{"compound": "beta-zirconium monosilicide", "space_group": "Cmcm", "method": "PET-OMAD-S (machine-learned potential)", "K_0 [GPa]": 133}
{"compound": "BeMn3Te4", "space_group": "P3m1", "method": "MGGAC", "remark": "not the ground state", "calculated E_g [eV]": 1.15}
{"compound": "V5Pt", "space_group": "Cmmm", "method": "PET-MAD-S 1.6 (machine-learned potential)", "Hill shear modulus [GPa]": 57.19, "Young's modulus (Voigt–Reuss–Hill average) [GPa]": 155.6, "Poisson's ratio from the Hill-averaged bulk and shear moduli": 0.360, "speed of sound (longitudinal, polycrystalline) [km/s]": 5.338, "shear sound speed (polycrystalline) [km/s]": 2.494, "Debye temperature derived from elastic moduli [K]": 350.8}
{"compound": "Ta2W3CN4", "space_group": "P-6m2", "method": "BEEF-vdW", "E_form [eV/atom]": -0.32}
{"compound": "Ta2WRh", "space_group": "Fm-3m", "method": "r2SCAN", "mean atomic volume [Å³/atom]": 16.3}
{"compound": "InAl2GaPSb3", "space_group": "Cm", "method": "r2SCAN", "direction-averaged hole mass m_h (harmonic mean) [m_0]": 0.164, "highest Gamma-point phonon wavenumber of the calculated cell [cm⁻¹]": 360.6, "ΔH_mix relative to InGa3PSb3 (R3m) and InAl3PSb3 (R3m) [meV atom⁻¹]": 1.827}
{"compound": "Ag2HgGeTe4", "space_group": "I-42m", "method": "r2SCAN", "mean atomic volume [Å³/atom]": 32.3}
{"compound": "Pb3ZnSnTe5", "space_group": "R3m", "method": "PBEsol", "remark": "without LO-TO splitting", "highest phonon wavenumber at q = 0 (without LO–TO splitting) [cm⁻¹]": 134}
{"compound": "Cu2SiSe3", "space_group": "Imm2", "method": "PET-OMat-S (machine-learned potential)", "softest optical mode frequency at q = 0 (negative if unstable) [cm⁻¹]": 56.01, "average lattice thermal conductivity at room temperature [W/(m K)]": 3.592, "κ_l,avg (300 K, no isotope scattering) [W/(m K)]": 3.632}
{"compound": "MgSnGe2O4", "space_group": "I4mm", "method": "LDA", "remark": "doubtful: it includes the strain energy of another functional's geometry", "ΔH_mix relative to MgSn3O4 (I4mm) and MgGe3O4 (I4mm) [meV atom⁻¹]": 10.53}
{"compound": "Ca3GaO", "space_group": "Pm-3m", "system": "+1.6% biaxial strain in the (001) plane", "method": "HSE06", "density of states within about 0.2 eV of the Fermi energy [states/eV per atom]": 0.505}
{"compound": "TiRhAg2", "space_group": "I4/mmm", "system": "at 3 GPa", "method": "PBEsol", "remark": "without LO-TO splitting", "highest phonon wavenumber at q = 0 (without LO–TO splitting) [cm⁻¹]": 241}
{"compound": "Hf2Nb2CN", "space_group": "Cmmm", "system": "on the lattice of Hf2Zr2CN", "method": "HSE06", "calculated E_g [eV]": 0.00}
{"compound": "Ga3AsSb2", "space_group": "P3m1", "system": "at 6 GPa", "method": "optB86b-vdW", "calculated E_g [eV]": 0.00}
{"compound": "RuIn2", "space_group": "Fddd", "system": "at 3 GPa", "method": "PET-MAD-S 1.6 (machine-learned potential)", "remark": "without LO-TO splitting", "highest phonon wavenumber at q = 0 (without LO–TO splitting) [cm⁻¹]": 221}
{"compound": "CaPtSn", "space_group": "P4/nmm", "method": "vdW-DF3-opt2", "mean atomic volume [Å³/atom]": 24.0}